According to r2SCAN meta-GGA, NaWSiBP4 (R3m) has a volumetric mass density of 4.67 g/cm³, a signed distance to the hull of all other phases (positive above) of 91 meV/atom and a cohesive energy of 4.55 eV atom⁻¹.
According to r2SCAN meta-GGA, Mn3TiN4 (I-42m) has a volumetric mass density of 4.89 g/cm³, a signed distance to the hull of all other phases (positive above) of 112 meV/atom, a cohesive energy of 5.01 eV atom⁻¹ and a Fermi-level density of states of 0.30 per eV per atom.
According to r2SCAN+rVV10, SnNb5S12 (Pmma) has a volumetric mass density of 4.43 g/cm³, a cohesive energy of 5.15 eV atom⁻¹ and a Fermi-level density of states of 0.155 per eV per atom.
According to r2SCAN+rVV10, rock-salt MgSe has a volumetric mass density of 4.23 g/cm³, a signed distance to the hull of all other phases (positive above) of -719 meV/atom and a cohesive energy of 3.73 eV atom⁻¹. When MgSe (Fm-3m) is measured, the density is 4.21 g/cm³ (rock salt). When MgSe (phase not stated) is measured, the cohesive energy is 662 kJ/mol (heats of formation).
At the r2SCAN meta-GGA level, LiSrCaMg2AlN4 (P21/m) shows a volumetric mass density of 3.43 g/cm³ and a cohesive energy of 4.20 eV atom⁻¹.
At the rev-vdW-DF2 level, AgCl (Cmcm) shows a volumetric mass density of 4.69 g/cm³ and a signed distance to the hull of all other phases (positive above) of 122 meV/atom. Experimentally, AgCl (Fm-3m) has a density of 5.56 g/cm³ (single crystal, 293 K).
According to r2SCAN+rVV10, SiS2F12 (R-3) has a volumetric mass density of 2.74 g/cm³, a signed distance to the hull of all other phases (positive above) of 16 meV/atom and a cohesive energy of 3.78 eV atom⁻¹.
According to r2SCAN meta-GGA, MgTi2B6 (P6/mmm) has a volumetric mass density of 3.86 g/cm³, a signed distance to the hull of all other phases (positive above) of 4 meV/atom, a cohesive energy of 6.14 eV atom⁻¹ and a Fermi-level density of states of 0.10 per eV per atom.
According to r2SCAN+rVV10, half-Heusler HfPdSn (F-43m) has a volumetric mass density of 10.71 g/cm³, a signed distance to the hull of all other phases (positive above) of -149 meV/atom and a cohesive energy of 5.65 eV atom⁻¹.
According to r2SCAN meta-GGA, HfPt5Al2 (I4/mmm) has a volumetric mass density of 16.53 g/cm³, a signed distance to the hull of all other phases (positive above) of 22 meV/atom, a cohesive energy of 6.35 eV atom⁻¹ and a Fermi-level density of states of 0.14 per eV per atom.
At the r2SCAN meta-GGA level, ZnIn2SnO6 (R3) shows a volumetric mass density of 7.04 g/cm³, a signed distance to the hull of all other phases (positive above) of 39 meV/atom and a cohesive energy of 4.43 eV atom⁻¹.
According to r2SCAN meta-GGA, Rh2TiGe (I4/mmm) has a volumetric mass density of 9.62 g/cm³, a signed distance to the hull of all other phases (positive above) of -25 meV/atom, a cohesive energy of 5.69 eV atom⁻¹ and a Fermi-level density of states of 0.28 per eV per atom.
According to r2SCAN meta-GGA, Ta3InC2S2 (P63/mmc) has a volumetric mass density of 9.97 g/cm³, a signed distance to the hull of all other phases (positive above) of 33 meV/atom, a cohesive energy of 6.74 eV atom⁻¹ and a Fermi-level density of states of 0.31 per eV per atom.
According to r2SCAN meta-GGA, Fe2MnGa (P4/mmm) has a volumetric mass density of 7.78 g/cm³, a signed distance to the hull of all other phases (positive above) of 30 meV/atom, a cohesive energy of 3.96 eV atom⁻¹ and a Fermi-level density of states of 0.57 per eV per atom.
According to r2SCAN meta-GGA, Y2Co2BeSi (C2/m) has a volumetric mass density of 5.89 g/cm³, a signed distance to the hull of all other phases (positive above) of 177 meV/atom, a cohesive energy of 4.64 eV atom⁻¹ and a Fermi-level density of states of 0.54 per eV per atom.
According to r2SCAN meta-GGA, c-Zr3N4 has a volumetric mass density of 7.04 g/cm³ and a cohesive energy of 6.92 eV atom⁻¹. Experimentally, it has a density of 7.15 g/cm³ (cubic (c-Zr3N4)).
According to r2SCAN+rVV10, Bi2In3O4F7 (P2/c) has a volumetric mass density of 7.80 g/cm³, a signed distance to the hull of all other phases (positive above) of 33 meV/atom and a cohesive energy of 4.26 eV atom⁻¹.
According to r2SCAN meta-GGA, Ni13Pd2Al4Si (P4/m) has a volumetric mass density of 8.13 g/cm³, a signed distance to the hull of all other phases (positive above) of 33 meV/atom, a cohesive energy of 4.82 eV atom⁻¹ and a Fermi-level density of states of 0.61 per eV per atom.
According to r2SCAN meta-GGA, Ti7V2Sn2C7N (P3m1) has a volumetric mass density of 5.87 g/cm³, a signed distance to the hull of all other phases (positive above) of 88 meV/atom, a cohesive energy of 6.48 eV atom⁻¹ and a Fermi-level density of states of 0.31 per eV per atom.
According to HSE06 hybrid DFT, Ca3Mg21Mn4O32 (Cmmm) has a volumetric mass density of 3.67 g/cm³ and a signed distance to the hull of all other phases (positive above) of 43 meV/atom.
According to r2SCAN meta-GGA, InGaO3 (C2/c) has a volumetric mass density of 6.28 g/cm³ and a cohesive energy of 4.72 eV atom⁻¹.
At the r2SCAN+rVV10 level, Tl2VO4(AsO4) (Amm2) shows a volumetric mass density of 6.54 g/cm³, a signed distance to the hull of all other phases (positive above) of 16 meV/atom and a cohesive energy of 4.46 eV atom⁻¹.
At the r2SCAN meta-GGA level, phenakite-type LiGaGeO4 shows a volumetric mass density of 4.07 g/cm³, a signed distance to the hull of all other phases (positive above) of -14 meV/atom and a cohesive energy of 4.88 eV atom⁻¹.
According to r2SCAN meta-GGA, Ti35VBeGe35 (P1) has a volumetric mass density of 6.24 g/cm³, a signed distance to the hull of all other phases (positive above) of 50 meV/atom, a cohesive energy of 4.89 eV atom⁻¹ and a Fermi-level density of states of 0.26 per eV per atom.